Ag3TaTe4 (P-43m, #215) | r2SCAN | calculated smallest direct band-gap energy Eg,dir: 1.84 eV
RbLa3Hf4Sb2Te2O24 (P1) | r2SCAN | elastic shear modulus: 78 GPa | Young's modulus: 199 GPa
palladium monoselenide (P42/mbc, #135) | HSE06 | calculated smallest direct band-gap energy Eg,dir: 1.03 eV | calculated band-gap energy (incl. SOC): 0.94 eV | crystallographic density Dx: 7.73 g/cm^3; vs observed: PdSe (P42/m): band gap = 0.2 eV (thermal gap), density = 7.8 g/cm³
BaSrPt2O6 (P21/m) | r2SCAN | volume: 14.7 Å³/atom
In6Al6SbAs11 (P2221, #17), H(i) | r2SCAN+rVV10, against HSE06's band edges | formation energy of H_i⁺ at the VBM: 1.27 eV
Sr2Sb2O7 (Imma) | r2SCAN | magnetization M: 0.00 μ_B/atom
Mg2Ga4O2S5Cl2 (P-3m1, #164) | r2SCAN | E_f: -1.44 eV per atom
LaGd5Al6O18 (P21/m, #11) | r2SCAN | volume: 10.5 Å³/atom